B3LYP-D4/C-PCM with no outer waters run on aqueous [Fe(C2O4)(H2O)4], octahedral, quintet, ligand bound by 2 carboxyl O; ligand, in any protonation state: oxalate finished: min. Fe–O bond length (ligand carboxyl O) = 2.066 Å, maximum bond length d(Fe–O) to the ligand's carboxyl oxygen = 2.137 Å, shortest bond distance between iron and an aqua ligand = 2.164 Å, maximum Fe–O(water) bond length = 2.189 Å